Simulation summary

Task: estimate the HSE06 ΔSCF on r2SCAN geometries result for an O atom (of a hydroxyl; neighbours Ga at 1.90 Å (which has 4 O), Zn at 2.00 Å (5 O); H at 1.000 Å; 1.0 Å from the defect) at interstitial H (charge +1; as a hydroxyl; nearest metals Ga at 2.2 Å, Ga at 2.4 Å, Zn at 2.5 Å, In at 3.0 Å and In at 3.0 Å) in non-crystalline In–Ga–Zn oxide with [In]:[Ga]:[Zn] = 3:2:1 (remark: a learned potential made the glass; without the cell's charged background, about 0.2 eV higher per unit of positive charge).
Answer: core-electron binding energy shift ΔCEBE of O 1s from the O mean in the defect-free film 1.42 eV

Q: What does DD-PBE0 on HSE06 geometries give for substitutional niobium on the zirconium site next to interstitial hydrogen in monoclinic zirconia (P2_1/c, No. 14) (charge +1, spin 1/2, about C1 symmetry, nucleus: Zr with 7 O at 2.05 to 2.26 Å, 3.41 Å from the atom with the most spin)?
A: The Voronoi spin population of the atom is 0.008 electrons.

Q: What does HSE06 on r2SCAN geometries give for ZnSe (F-43m) with Br on 6.25% of the Se sites (1.4×10²¹ cm⁻³) (periodic array of neutral dopants, at the undoped r2SCAN lattice, no spin-orbit coupling) (remark: this method missed its lab check)?
A: The band-filling shift of the absorption edge for as many electrons in the rigid bands of the dopant-free host is 1.554 eV, the optical effective mass of the undoped host in the rigid-band approximation at the same electron concentration is 0.396 m_0 and the unscreened plasma frequency ħω_p (rigid-band model of the undoped host, same electron density) is 2.19 eV.

Task: estimate the r2SCAN+rVV10//rev-vdW-DF2 result for the reaction CO* → C* + O* on Si-terminated Mo3Si(110) precovered with 3.0 CO per nm² (1.35 nm² cell) (remark: not checked against measurements).
Answer: reaction energy relative to isolated adsorbed species, without coadsorbate interactions 0.52 eV

Q: What does B3LYP-D4/C-PCM give for the first transition state in the aqueous cleavage of the Si-N bond of Si(OH)3-NHSiH3 (a cluster model of silicon nitride) by HF2⁻ (1 further explicit water, etchant at 1 mol/L, associative path; at this point: Si-F forms)?
A: The distance between the central Si and the leaving N is 1.715 angstrom, the abs(ν_imag) is 108 cm⁻¹, the Si-F distance (forming bond) is 2.168 angstrom and the angle between the incoming and leaving groups at the reaction center is 81 degrees.

Q: What does r2SCAN give for a Ga atom (bonded to 5 O; 3.64 Å from the defect) at an O vacancy (charge 0; the missing O was bonded to 1 In and 2 Ga; nearest metals Ga at 1.6 Å, In at 1.9 Å, Ga at 2.4 Å, Zn at 2.8 Å and In at 3.6 Å) in non-crystalline In–Ga–Zn oxide with [In]:[Ga]:[Zn] = 1:2:1 (remark: not checked against measurements; a learned potential made the glass; with the core hole its sign may differ)?
A: The initial-state Ga 1s core-level binding energy shift relative to the Ga average in the defect-free film is -0.42 eV and the initial-state gallium 1s core-electron binding energy minus that of the same atom without the defect is -0.11 eV.

Task: estimate the HSE06 result for hydrogen interstitial close to the amorphous La2O3/amorphous SiO2 interface (layer: amorphous La2O3, distance from interface 1: 5.5 Å, bonded atoms: 1 La + 1 O (charge +2), 4 La (charge -1)) (remark: one site in one model; a metastable level; the H stays a proton, with its electrons on the stack's own atoms; not converged with the cell's size; its depth differs with its charge; this method missed its lab check; includes rebonding).
Answer: optical (vertical) transition level ε_opt(-1→0) with respect to the valence band maximum of amorphous La2O3 -0.05 eV, Franck-Condon relaxation energy in charge state 0 after the vertical transition from -1 2.20 eV and ΔQ between the relaxed geometries of charge states 0 and -1 16.5 amu^½ Å

Q: What does PBEsol on HSE06 geometries give for substitutional cadmium on the gallium site next to substitutional zinc on the gallium site in hexagonal gallium nitride (charge -1, spin 1/2, about C1 symmetry, nucleus: Cd with 4 N at 2.15 to 2.22 Å, part of the defect, 2.22 Å from the atom with the most spin) (remark: the isotropic part lacks core polarization)?
A: The ¹¹¹Cd isotropic hyperfine coupling constant is 133 MHz and the anisotropic ¹¹¹Cd hyperfine coupling constant b (A∥ = a + 2b) is -29.4 MHz.

Task: estimate the HSE06 on r2SCAN geometries result for a Zn atom (bonded to 4 O; 2.93 Å from the defect) at interstitial H (charge +1; as a hydroxyl; nearest metals Ga at 2.4 Å, Zn at 2.4 Å, Ga at 2.7 Å, Ga at 2.7 Å and Zn at 2.9 Å) in amorphous Ga-Zn oxide (Ga:Zn = 1:1) (remark: such values missed their lab check; a learned potential made the glass; includes a lasting rearrangement of the glass).
Answer: nuclear quadrupole coupling constant C_Q of ⁶⁷Zn 21.5 MHz

Task: estimate the binary-encounter-Bethe (BEB) theory on G0W0 levels//ωB97X-D3(BJ) result for gaseous SiMe3(vinyl) (name: vinyltrimethylsilane) (remark: this method missed its lab check).
Answer: σ_max (total electron-impact ionization) 18.5 Å²

Task: estimate the ωB97M-V//r2SCAN+rVV10 result for the etch step Cl2(g) → Cl (on 1 Hf and 1 O) + Cl (on 1 Hf), with the surface's Hf-O parted (Cl2 breaking its Cl-Cl bond) on clean (-111) facet of m-HfO2 (surface unit cell of 1.31 nm²) (remark: not checked against measurements; a higher saddle may lie on the way; the saddle covers only a later part of the step).
Answer: activation energy from the adsorbed state 0.18 eV and transition state energy with respect to the separated reactants -0.32 eV

Q: What does r2SCAN give for iridium on a lattice site in cubic diamond (carbon) (total magnetization (μB): 0 for q = +1, 1 for q = 0)?
A: The mass-weighted atomic displacement between the relaxed +1 and 0 charge states is 1.69 amu^½ Å and the maximum displacement of any atom between the q = +1 and q = 0 geometries is 0.12 angstrom.